Simulation summary

Crystal	Symmetry	Functional	Cell volume per atom [Å³/atom]
Sc6InP2S3	C2/m	r²SCAN	19.3
In5Pt11	P2/m	r²SCAN	16.5
Ni2FeAl	Fm-3m	r²SCAN	11.6
InPd2Sc6	Immm	r²SCAN	21.8